- α-cristobalite SiO2(101) with 4.9 Si-H per nm², band of the Si-H stretch of SiH bonded to three O (8 modes per cell), slab model with a cell area of 1.6 nm²: DFT (PBEsol) (remark: such values missed their lab check in r2SCAN+rVV10) harmonic wavenumber (intensity-weighted mean) 2230 cm-1